Calculated properties

With r²SCAN, we obtain for a Zn atom (with a share of the trapped electrons; neighbours O at 1.96, 2.00 and 2.17 Å; nearest metal Zn at 2.57 Å; 1.63 Å from the defect) at an O vacancy (charge 0; the missing O was bonded to 4 Zn; nearest metals Zn at 1.6 Å, Zn at 1.8 Å, Zn at 1.9 Å, Zn at 2.6 Å and Ga at 3.5 Å) in amorphous mixed oxide of indium, gallium and zinc in the atomic proportions 1:3:6 (remark: not checked against measurements; a learned potential made the glass; with the core hole its sign may differ) an initial-state Zn 1s core-level shift (CLS) from the mean Zn binding energy in the defect-free film of 0.72 eV and a Zn 1s BE shift (initial state only, same atom, defective minus pristine) of 0.89 eV. With r²SCAN, we obtain for a Zn atom (bonded to 4 O; 3.34 Å from the defect) at an O vacancy holding two H (charge 0; as two H on metals; the missing O was bonded to 4 In; nearest metals In at 2.1 Å, In at 2.3 Å, In at 2.4 Å, In at 2.8 Å and Zn at 3.7 Å) in a-InZnO (In:Zn = 2:1) (remark: not checked against measurements; a learned potential made the glass; with the core hole its sign may differ) an initial-state Zn 1s core-level shift (CLS) from the mean Zn binding energy in the defect-free film of 0.13 eV and a Zn 1s BE shift (initial state only, same atom, defective minus pristine) of -0.04 eV. Calculations on a Zn atom (with a share of the trapped electrons; neighbours O at 2.00, 2.08 and 2.18 Å; nearest metal Zn at 2.53 Å; 1.83 Å from the defect) at an O vacancy holding one H (charge -1; as H on metal; the missing O was bonded to 4 Zn; nearest metals Zn at 1.7 Å, Zn at 1.8 Å, Zn at 1.9 Å, Zn at 2.1 Å and Zn at 3.2 Å) in amorphous In-Zn oxide (In:Zn = 1:5) with r²SCAN (remark: not checked against measurements; a learned potential made the glass; it may ionize in a larger cell; metals trap two of the electrons, and in HSE06 such forms are almost never as stable as charge +1; without the cell's charged background, about 0.2 eV higher per unit of positive charge; with the core hole its sign may differ) yield an initial-state Zn 1s core-level shift (CLS) from the mean Zn binding energy in the defect-free film of 0.49 eV and a Zn 1s BE shift (initial state only, same atom, defective minus pristine) of 0.39 eV. Calculations on a Zn atom (bonded to 4 O; 3.60 Å from the defect) at an O vacancy (charge +2; the missing O was bonded to 3 In and 1 Zn; nearest metals In at 2.2 Å, Zn at 2.4 Å, In at 2.4 Å, In at 2.5 Å and Zn at 2.8 Å) in amorphous In-Ga-Zn oxide (In:Ga:Zn = 2:1:3) with r²SCAN (remark: not checked against measurements; a learned potential made the glass; without the cell's charged background, about 0.2 eV higher per unit of positive charge; with the core hole its sign may differ) yield an initial-state Zn 1s core-level shift (CLS) from the mean Zn binding energy in the defect-free film of 0.37 eV and a Zn 1s BE shift (initial state only, same atom, defective minus pristine) of 0.10 eV. With r²SCAN, we obtain for a Zn atom (bonded to 5 O; to 4 O without the defect; 3.97 Å from the defect) at an O vacancy (charge 0; the missing O was bonded to 1 Ga and 3 Zn; nearest metals Ga at 1.4 Å, Zn at 1.6 Å, Zn at 2.2 Å, Zn at 2.3 Å and Zn at 3.2 Å) in a-GaZnO (Ga:Zn = 1:2) (remark: not checked against measurements; a learned potential made the glass; with the core hole its sign may differ) an initial-state Zn 1s core-level shift (CLS) from the mean Zn binding energy in the defect-free film of 0.52 eV and a Zn 1s BE shift (initial state only, same atom, defective minus pristine) of 0.02 eV. With r²SCAN, we obtain for a Zn atom (bonded to 4 O; 3.29 Å from the defect) at interstitial H (charge -1; as H on metal; nearest metals Zn at 1.7 Å, Zn at 1.8 Å, Zn at 2.4 Å, Zn at 3.0 Å and Zn at 3.3 Å) in a-InZnO (In:Zn = 1:3) (remark: not checked against measurements; a learned potential made the glass; it may ionize in a larger cell; usually not the lowest form at this charge; without the cell's charged background, about 0.2 eV higher per unit of positive charge; with the core hole its sign may differ) an initial-state Zn 1s core-level shift (CLS) from the mean Zn binding energy in the defect-free film of -0.09 eV and a Zn 1s BE shift (initial state only, same atom, defective minus pristine) of -0.05 eV. With r²SCAN, we obtain for a Zn atom (bonded to 4 O; 3.22 Å from the defect) (the higher in shift of 2 such) at an O vacancy (charge 0; the missing O was bonded to 2 In and 2 Zn; nearest metals In at 1.7 Å, Zn at 2.1 Å, Zn at 2.4 Å, In at 2.6 Å and Zn at 3.2 Å) in a-InZnO (In:Zn = 1:2) (remark: not checked against measurements; a learned potential made the glass; it may ionize in a larger cell; with the core hole its sign may differ) an initial-state Zn 1s core-level shift (CLS) from the mean Zn binding energy in the defect-free film of 0.41 eV and a Zn 1s BE shift (initial state only, same atom, defective minus pristine) of 0.11 eV. Calculations on a Zn atom (bonded to 4 O; 3.41 Å from the defect) at an O vacancy holding two H (charge 0; as two H on metals; the missing O was bonded to 2 Ga and 1 Zn; nearest metals Ga at 1.8 Å, Ga at 2.1 Å, Zn at 2.1 Å, Ga at 3.5 Å and Zn at 3.7 Å) in a-GaZnO (Ga:Zn = 1:1) with r²SCAN (remark: not checked against measurements; a learned potential made the glass; with the core hole its sign may differ) yield an initial-state Zn 1s core-level shift (CLS) from the mean Zn binding energy in the defect-free film of 0.01 eV and a Zn 1s BE shift (initial state only, same atom, defective minus pristine) of 0.03 eV. With r²SCAN, we obtain for a Zn atom (bonded to 3 O; to 4 O without the defect; 2.48 Å from the defect) at an O vacancy (charge 0; the missing O was bonded to 2 Ga and 1 Zn; nearest metals Ga at 1.6 Å, Ga at 1.8 Å, Zn at 2.5 Å, Zn at 3.0 Å and Zn at 3.4 Å) in a-GaZnO (Ga:Zn = 1:5) (remark: not checked against measurements; a learned potential made the glass; with the core hole its sign may differ) an initial-state Zn 1s core-level shift (CLS) from the mean Zn binding energy in the defect-free film of 0.84 eV and a Zn 1s BE shift (initial state only, same atom, defective minus pristine) of 0.93 eV. Calculations on a Zn atom (neighbours O at 1.94, 1.99, 2.01 and 2.05 Å; nearest metal Zn at 2.72 Å) in amorphous In-Ga-Zn oxide (In:Ga:Zn = 5:1:6) (defect-free, quenched sample 6) with r²SCAN (remark: not checked against measurements; a learned potential made the glass) yield an initial-state Zn 1s core-level shift (CLS) from the mean Zn binding energy in the defect-free film of 0.13 eV. With r²SCAN, we obtain for a Zn atom (with a share of the trapped electrons; neighbours O at 1.99, 2.03 and 2.10 Å; nearest metal Ga at 2.46 Å; 1.85 Å from the defect) at an O vacancy with one H 2.2 Å away (charge -1; as H on metal; the missing O was bonded to 2 Ga and 1 Zn; the metals nearest to the vacant site are Ga at 1.2 Å, Zn at 1.9 Å, Ga at 2.4 Å, Ga at 2.7 Å and Zn at 3.1 Å) in a-GaZnO (Ga:Zn = 2:1) (remark: not checked against measurements; a learned potential made the glass; metals trap two of the electrons; without the cell's charged background, about 0.2 eV higher per unit of positive charge; with the core hole its sign may differ) an initial-state Zn 1s core-level shift (CLS) from the mean Zn binding energy in the defect-free film of 0.46 eV and a Zn 1s BE shift (initial state only, same atom, defective minus pristine) of 0.57 eV.